First-principles data

We ran DFT-r2SCAN on a (031) slab of orthorhombic MnNi2 (space group Immm) and found that its work function is 4.79 eV.

When the (101) surface of L10 CuAu (space group P4/mmm) is calculated with DFT-r2SCAN, the work function is 4.97 eV.